Benchmark for Bi4GeTe7 (P-3m1)

### Density
| source | value | notes |
|---|---|---|
| experiment | 7.638 g/cm³ | trigonal, calculated from X-ray cell |
| experiment | 7.61 g/cm³ | hexagonal |
| HSE06+D3 | 8 g/cm³ | calculated |
| vdW-DF-cx | 7.66 g/cm³ | calculated |
| rVV10 | 7.169 g/cm³ | calculated |
| rev-vdW-DF2 | 7.476 g/cm³ | calculated |
| r²SCAN | 7.16 g/cm³ | calculated |
| optB86b-vdW | 7.49 g/cm³ | calculated |
| r2SCAN+rVV10 | 7.44 g/cm³ | calculated |
| r2SCAN+D4 | 7.36 g/cm³ | calculated |